rhombohedral BaRh2Sn (R-3m, rhombohedral), +1.5% uniaxial strain along [0001] | PET-OMAD-S (machine-learned potential) | cell volume per atom: 24 A^3/atom